Computed values

H_i in low-density a-InGaZnO4 (ρ = 5.24 g/cm³) by HSE06 (relaxed in HSE06) (remark: a learned potential made the glass; probably too shallow; leaves out levels buried in the valence band) → standard deviation over sites of the filled Kohn-Sham level of H (charge -1) 0.22 eV